DFT results

optB86b-vdW+U run on monoclinic HfO₄Zr in C2/m, #12 finished: theoretical E_gap = 4.11 eV